Simulation summary

compound	space group	case	theory	surface energy γ [J/m²]
AgCdAuGeTe4	I-4	(213) surface plane	r2SCAN	0.31